| Formula | Space group | experiment | Method | Formation enthalpy [eV per atom] |
|---|---|---|---|---|
| K2S2O7 | C2 | K2S2O7 (C2/c): formation enthalpy -1986.6 kJ/mol (298 K) | PBE | -1.65 |